Calculated properties

According to PET-OMat-S (machine-learned potential), FeTa5 (P4/mmm) has a Voigt–Reuss–Hill shear modulus of 51.89 GPa, an isotropic Young's modulus in the Voigt–Reuss–Hill (VRH) scheme of 142.9 GPa, a C11 of 256.9 GPa, a C12 of 177.5 GPa, a C13 of 152.6 GPa and a C33 of 266.3 GPa. According to TASK, PoGa2Se4 (I4/m) has a calculated smallest direct gap of 2.645 eV. According to PBEsol, ordered Hg0.75Zn0.25Te (Pm) (under uniaxial strain of -2.4% in the [100] direction) has a calculated energy gap of 0.00 eV. At the PBE0 level, SiSSe (Cc) shows a cell volume per atom of 24.6 Å³/atom. According to LDA, Cu3AgNi (R3m) (remark: doubtful: it includes the strain energy of another functional's geometry) has an enthalpy of formation of 0.13 eV atom⁻¹. At the r²SCAN level, Ca6SeSTe4 (C2/m) shows a ⟨d⟩ from the Ca site to its 6 NNs of 3.099 Å. According to PBEsol, PdAuLaGe2 (I-4m2) has a bulk modulus of 112 GPa. At the PBEsol level, CoLaSi (P4/nmm) (at the lattice parameters of YCoSi) (remark: without LO-TO splitting) shows a highest Γ-point phonon frequency of 399 1/cm. According to r²SCAN, Ni3Ti (Pm-3m) (at the lattice parameters of TiIr3) has a net spin moment of 0.00 μB/atom. At the PBEsol level, ordered Sc0.5In0.5N (I41/amd) (P = 2.5 GPa) (remark: without LO-TO splitting) shows a highest Γ-point phonon frequency of 515 1/cm. At the r²SCAN level, α-B (ε_biax = -2.4% in the (0001) plane) (remark: without LO-TO splitting) shows a highest Γ-point phonon frequency of 1222 1/cm. According to PBEsol, Sr2LiAsO (P4/mmm) (remark: without LO-TO splitting) has a highest Γ-point phonon frequency of 347 1/cm.